DFT results

wurtzite AlN, C–Ge complex (C_N–Ge_Al), charge -1, spin 1/2, about Cs symmetry, nucleus: Al with 4 N at 1.85 to 1.91 Å, 3.16 Å from the atom with the most spin, mean of 2 alike by PBEsol on HSE06 geometries (remark: this charge is never the stable one) -> quadrupole coupling eQVzz/h of ²⁷Al -2.64 MHz, net spin on the atom (in its Voronoi cell) 0.009 electrons